| crystal | space group | system | observed | method | remark | result |
|---|---|---|---|---|---|---|
| orthorhombic SrLa | Cmmm | - | - | GGA-PBEsol | - | unit-cell parameter a 4.153 Å; b lattice parameter 6.183 Å; lattice constant c 6.460 Å; crystallographic density Dx 4.535 g/cc; average nearest-neighbor distance 3.724 Å; minimum La–neighbor distance d_min 3.724 Å |
| rhombohedral BeAu4O6 | R-3m | - | - | GGA-PBE | - | calculated minimum direct band gap 0.537 eV |
| rhombohedral Cs2TiBr3I3 | R3m | - | - | r²SCAN | - | crystallographic density Dx 4.299 g/cc; average nearest-neighbor distance 2.926 Å; unit-cell parameter a 8.030 Å; lattice constant c 19.38 Å; ⟨d⟩ from the Ti site to its 6 NNs 2.648 Å |
| cubic CoPt | Pm-3m | - | CoPt (tetragonal, P4/mmm): saturation moment per atom = 1.18 μB | GGA-PBE | - | magnetic moment 1.17 μB/atom |
| KBiGe2O6 | I-42m | - | - | MACE-MPA-0 (machine-learned potential) | - | lowest zone-center optical phonon frequency (negative if imaginary) -155.1 cm-1 |
| rhombohedral SrAg2ZrSn2 | R3m | - | - | AM05 | - | density of states within about 0.2 eV of the Fermi energy 0.194 states/eV per atom |
| trigonal CaMg2PBi | P3m1 | - | - | GGA-PBEsol | - | formation energy -0.71 eV/atom |
| PTeAsSe2 | - | nanosheet, uniaxial strain of +1.5% in the sheet plane, transverse to the shortest primitive vector | - | GGA-PBE | - | strain energy 0.347 meV atom⁻¹; 2D uniaxial stress σ (positive in tension) 0.233 N/m |
| orthorhombic Sc2AlN3 | Immm | - | - | GGA-PBE | - | unit-cell parameter a 3.085 Å; b lattice parameter 4.466 Å; lattice constant c 9.237 Å; crystallographic density Dx 4.147 g/cc; average nearest-neighbor distance 2.141 Å |
| rhombohedral FeZnTe2 | R3m | - | - | MACE-MPA-0 (machine-learned potential) | not the ground state | formation energy -0.10 eV/atom |
| orthorhombic GeSnO3 | Amm2 | - | - | GW (G0W0 from PBE) | - | calculated minimum direct band gap 3.210 eV |
| AsAlNP | R3m | - | - | PET-MAD-S 1.6 (machine-learned potential) | - | formation energy 0.05 eV/atom |
| hexagonal PtCoSi | P63/mmc | - | - | SevenNet-l3i5 (machine-learned potential) | - | elastic constant C44 60.51 GPa; ν_VRH 0.407; speed of sound (longitudinal, polycrystalline) 5.289 km/s; transverse sound velocity vt of the polycrystalline aggregate 2.094 km/s; elastic Debye temperature θD 303.3 K |
| tetragonal gallium arsenide | P4/mmm | - | GaAs (F-43m): formation enthalpy = -71 kJ/mol, or -0.368 eV/atom (298 K) | GGA-PBEsol | - | formation energy 0.16 eV/atom |
| hexagonal Mn4Sb3As | P-6m2 | - | - | vdW-DF-cx | - | magnetic moment 1.54 μB/atom |
| Ta6CN2 | P312 | -1.6% biaxial strain in the (10-10) plane | - | GGA-PBE | - | cell volume per atom 13.3 Å3/atom |
| orthorhombic Ba2TiSnO6 | Pmm2 | +0.8% [001] uniaxial strain | - | r²SCAN | - | strain energy 0.353 meV atom⁻¹; uniaxial normal stress (compression negative) 1.311 GPa |
| MnFePt3Ni3 | P-4m2 | +3% biaxial strain in the (001) plane, other dimensions held | - | GGA-PBE | - | average nearest-neighbor distance 2.649 Å; minimum first-shell distance around Mn 2.730 Å; distance from manganese to the furthest atom in its first coordination sphere 2.786 Å |
| monoclinic LiFeGe2O6 | C2/c | - | - | r²SCAN | - | magnetic moment 0.00 μB/atom |
| trigonal HgZnTe2 | P3m1 | P3m1-ordered, unlike-pair fraction 33% | - | Stillinger-Weber (force field) | - | cell volume per atom 30.9 Å3/atom |
| monoclinic CrMnB8 | C2/m | +2.4% axial strain along [100] at fixed cross-section | - | MACE-MPA-0 (machine-learned potential) | - | strain energy 8.356 meV atom⁻¹; uniaxial normal stress (compression negative) 14.61 GPa |
| Cu2O | Pn-3m | +1.5% uniaxial strain along [111] | unstrained Cu2O (Pn-3m): band gap = 2.17 eV (0 K, direct) | GGA-PBEsol | - | calculated minimum direct band gap 0.508 eV |
| tetragonal Ag2ZnPbS4 | I-42m | - | - | SevenNet-0 (machine-learned potential) | without LO-TO splitting | ω_max(Γ) 258 cm-1 |
| ZrCo6Ge3Si3 | P-6m2 | +2% biaxial strain in the (0001) plane | - | GGA-PBEsol | - | unit-cell parameter a 5.017 Å; lattice constant c 7.528 Å; crystallographic density Dx 7.559 g/cc; average nearest-neighbor distance 2.373 Å; minimum first-shell distance around Co 2.339 Å; distance from cobalt to the furthest atom in its first coordination sphere 2.594 Å |
| tetragonal In2AsP | P-4m2 | (001) biaxial strain, ε = +1.2% | - | r²SCAN | - | cell volume per atom 27.4 Å3/atom |
| YN | P63/mmc | started as wurtzite | - | r²SCAN | doubtful: it includes the strain energy of another functional's geometry | energy relative to the rock-salt phase 105.7 meV atom⁻¹ |
| monoclinic Sc2GaAl2N5 | C2/m | - | - | rev-vdW-DF2 | - | calculated band gap 1.06 eV |
| orthorhombic Pb2FeNbO6 | Pmm2 | - | - | GGA-PBEsol | - | magnetic moment 0.50 μB/atom |
| hexagonal InB3N2P2 | P-6m2 | - | - | r2SCAN+rVV10 | - | density of states within about 0.2 eV of the Fermi energy 0.070 states/eV per atom |
| monoclinic NbAsP | Cm | -1.5% [010] uniaxial strain | - | GGA-PBEsol | - | unit-cell parameter a 9.116 Å; b lattice parameter 3.257 Å; lattice constant c 13.45 Å; crystallographic density Dx 6.663 g/cc; average nearest-neighbor distance 2.511 Å; minimum first-shell distance around As 2.409 Å |
| hexagonal Au2CdInSn | P-6m2 | - | - | PW91 | - | density of states within about 0.2 eV of the Fermi energy 0.354 states/eV per atom |
| tetragonal TiMoPt3Co3 | P-4m2 | - | - | MACE-MPA-0 (machine-learned potential) | - | formation energy -0.32 eV/atom |